DFT results

* amorphous InGaZnO4 of low density (5.53 g/cm³), O atom (bonded to 1 In, 1 Ga and 1 Zn; 2.71 Å from the defect) at an O vacancy (charge 0; the missing O was bonded to 1 In, 2 Ga and 1 Zn; nearest metals Zn at 1.5 Å, Ga at 1.7 Å, Ga at 2.3 Å, In at 2.4 Å and Ga at 3.7 Å): r²SCAN (remark: such values missed their lab check; a learned potential made the glass) ¹⁷O NMR quadrupolar coupling parameter C_Q 4.23 MHz, η (EFG) 0.71